According to r²SCAN, CaSbF6 (space group R-3) has an average QTAIM atomic volume of Ca of 12.1 Å³, an average QTAIM atomic volume of Sb of 11.5 Å³ and an average QTAIM atomic volume of F of 18.0 Å³.
At the r2SCAN+rVV10 level, C12H17BrO2 (space group P-1) shows an average QTAIM atomic volume of C of 7.8 Å³, an average QTAIM atomic volume of H of 6.4 Å³, an average QTAIM atomic volume of O of 17.8 Å³ and an average QTAIM atomic volume of Br of 36.1 Å³.
At the r²SCAN level, Pd4Cu2Au5 (space group C2/m) shows an average QTAIM atomic volume of Pd of 15.6 Å³, an average QTAIM atomic volume of Cu of 11.5 Å³ and an average QTAIM atomic volume of Au of 17.9 Å³.
According to r²SCAN, Ge13Si16P3 (space group P1) has an average QTAIM atomic volume of Ge of 22.2 Å³, an average QTAIM atomic volume of Si of 18.8 Å³ and an average QTAIM atomic volume of P of 25.4 Å³.
According to r²SCAN, MgAu3 (space group I4/mmm) has an average QTAIM atomic volume of Mg of 5.6 Å³ and an average QTAIM atomic volume of Au of 21.1 Å³.
According to r²SCAN, Fe2ZrSi (space group Fm-3m) has an average QTAIM atomic volume of Fe of 12.6 Å³, an average QTAIM atomic volume of Zr of 11.7 Å³ and an average QTAIM atomic volume of Si of 14.2 Å³.
At the r2SCAN+U level, RbAgNpCl6 (space group P-31c) shows an average QTAIM atomic volume of Rb of 29.1 Å³, an average QTAIM atomic volume of Ag of 19.8 Å³, an average QTAIM atomic volume of Np of 18.4 Å³ and an average QTAIM atomic volume of Cl of 33.9 Å³.
At the r2SCAN+rVV10 level, Bi2TeSI2 (space group Pm) shows an average QTAIM atomic volume of Bi of 25.2 Å³, an average QTAIM atomic volume of Te of 43.7 Å³, an average QTAIM atomic volume of S of 33.9 Å³ and an average QTAIM atomic volume of I of 46.0 Å³.
At the r2SCAN+rVV10 level, Sn8Sb4Te3 (space group C2/m) shows an average QTAIM atomic volume of Sn of 29.0 Å³, an average QTAIM atomic volume of Sb of 33.1 Å³ and an average QTAIM atomic volume of Te of 35.1 Å³.
According to r2SCAN+rVV10, C10H14Cl2N2O2Pd (space group P-1) has an average QTAIM atomic volume of N of 10.7 Å³, an average QTAIM atomic volume of H of 6.1 Å³, an average QTAIM atomic volume of Pd of 17.9 Å³, an average QTAIM atomic volume of C of 9.7 Å³, an average QTAIM atomic volume of O of 13.5 Å³ and an average QTAIM atomic volume of Cl of 31.2 Å³.
At the r2SCAN+rVV10 level, Tl2AuBr5 (space group C2/m) shows an average QTAIM atomic volume of Tl of 30.4 Å³, an average QTAIM atomic volume of Au of 22.8 Å³ and an average QTAIM atomic volume of Br of 33.1 Å³.
At the r²SCAN level, KCuO (space group I4/mmm) shows an average QTAIM atomic volume of K of 20.9 Å³, an average QTAIM atomic volume of Cu of 21.9 Å³ and an average QTAIM atomic volume of O of 15.2 Å³.
At the r²SCAN level, LaRh3Zn2 (space group P6/mmm) shows an average QTAIM atomic volume of La of 21.1 Å³, an average QTAIM atomic volume of Rh of 19.1 Å³ and an average QTAIM atomic volume of Zn of 12.5 Å³.
At the r2SCAN+rVV10 level, CuAl2Te3I (space group Cm) shows an average QTAIM atomic volume of Cu of 16.9 Å³, an average QTAIM atomic volume of Al of 8.4 Å³, an average QTAIM atomic volume of Te of 44.7 Å³ and an average QTAIM atomic volume of I of 45.8 Å³.
At the r2SCAN+rVV10 level, Na3Sr2NbSe6 (space group C2/m) shows an average QTAIM atomic volume of Na of 9.8 Å³, an average QTAIM atomic volume of Sr of 18.8 Å³, an average QTAIM atomic volume of Nb of 13.7 Å³ and an average QTAIM atomic volume of Se of 38.4 Å³.
According to r²SCAN, BaMg2NiZn (space group P4/mmm) has an average QTAIM atomic volume of Ba of 30.4 Å³, an average QTAIM atomic volume of Mg of 11.8 Å³, an average QTAIM atomic volume of Ni of 40.1 Å³ and an average QTAIM atomic volume of Zn of 25.4 Å³.
At the r²SCAN level, Ti2Ir2BiAs (space group Pm) shows an average QTAIM atomic volume of Ti of 10.7 Å³, an average QTAIM atomic volume of Ir of 23.8 Å³, an average QTAIM atomic volume of Bi of 24.3 Å³ and an average QTAIM atomic volume of As of 19.6 Å³.
According to r2SCAN+rVV10, Y6Bi3Sb2Se (space group C2/m) has an average QTAIM atomic volume of Y of 17.0 Å³, an average QTAIM atomic volume of Bi of 43.4 Å³, an average QTAIM atomic volume of Sb of 42.2 Å³ and an average QTAIM atomic volume of Se of 35.5 Å³.
At the r²SCAN level, Ti2NbV (space group F-43m) shows an average QTAIM atomic volume of Ti of 13.6 Å³, an average QTAIM atomic volume of Nb of 23.4 Å³ and an average QTAIM atomic volume of V of 17.7 Å³.
According to r²SCAN, Sr2LaAg6 (space group P6/mmm) has an average QTAIM atomic volume of Sr of 20.2 Å³, an average QTAIM atomic volume of La of 24.7 Å³ and an average QTAIM atomic volume of Ag of 28.1 Å³.
According to r²SCAN, Y2Pd4GaSn3 (space group P-4m2) has an average QTAIM atomic volume of Y of 17.3 Å³, an average QTAIM atomic volume of Pd of 22.4 Å³, an average QTAIM atomic volume of Ga of 17.0 Å³ and an average QTAIM atomic volume of Sn of 22.1 Å³.
At the r2SCAN+rVV10 level, La2Au2Bi (space group P4/mbm) shows an average QTAIM atomic volume of La of 22.6 Å³, an average QTAIM atomic volume of Au of 27.8 Å³ and an average QTAIM atomic volume of Bi of 34.7 Å³.
At the r²SCAN level, Tl2Ag3(PO4)3 (space group C2/c) shows an average QTAIM atomic volume of Tl of 15.0 Å³, an average QTAIM atomic volume of Ag of 18.5 Å³, an average QTAIM atomic volume of P of 2.8 Å³ and an average QTAIM atomic volume of O of 13.6 Å³.
At the r²SCAN level, IrPtGe2 (space group P21/m) shows an average QTAIM atomic volume of Ir of 18.5 Å³, an average QTAIM atomic volume of Pt of 19.2 Å³ and an average QTAIM atomic volume of Ge of 13.1 Å³.
According to r2SCAN+rVV10, CsInThBr6 (space group P-31c) has an average QTAIM atomic volume of Cs of 41.7 Å³, an average QTAIM atomic volume of In of 33.6 Å³, an average QTAIM atomic volume of Th of 21.3 Å³ and an average QTAIM atomic volume of Br of 42.1 Å³.
According to r²SCAN, SrPtZn (space group P4/nmm) has an average QTAIM atomic volume of Sr of 20.2 Å³, an average QTAIM atomic volume of Pt of 33.8 Å³ and an average QTAIM atomic volume of Zn of 14.5 Å³.
According to r²SCAN, Ag2InAl (space group P4/mmm) has an average QTAIM atomic volume of Ag of 20.5 Å³, an average QTAIM atomic volume of In of 21.6 Å³ and an average QTAIM atomic volume of Al of 11.7 Å³.
According to r²SCAN, CaHfPd6 (space group P4/mmm) has an average QTAIM atomic volume of Ca of 11.5 Å³, an average QTAIM atomic volume of Hf of 12.3 Å³ and an average QTAIM atomic volume of Pd of 18.0 Å³.
At the r²SCAN level, Pt7CuBi2Sb2 (space group I4/mmm) shows an average QTAIM atomic volume of Pt of 20.2 Å³, an average QTAIM atomic volume of Cu of 10.3 Å³, an average QTAIM atomic volume of Bi of 24.2 Å³ and an average QTAIM atomic volume of Sb of 23.6 Å³.
At the r²SCAN level, ReTc (space group P-6m2) shows an average QTAIM atomic volume of Re of 15.0 Å³ and an average QTAIM atomic volume of Tc of 13.9 Å³.
At the r²SCAN level, ScTi5Zn6 (space group C2/m) shows an average QTAIM atomic volume of Sc of 11.4 Å³, an average QTAIM atomic volume of Ti of 12.5 Å³ and an average QTAIM atomic volume of Zn of 19.5 Å³.
According to r²SCAN, PdCu8 (space group I4/mmm) has an average QTAIM atomic volume of Pd of 15.5 Å³ and an average QTAIM atomic volume of Cu of 11.4 Å³.